Calculated properties

Within DD-PBE0 on HSE06 geometries, Sr on Hf's site next to interstitial H in HfZrO4 (Pc) (polar orthorhombic phase, Hf and Zr in alternate (001) planes, charge 0, spin 1/2, about C1 symmetry, nucleus: Zr with 7 O at 2.02 to 2.31 Å, 2.1 Å from the atom with the most spin) (remark: this charge is never the stable one; the isotropic part lacks core polarization) is found to have an axial ⁹¹Zr hyperfine coupling b (A∥ = a + 2b) of 0.80 MHz.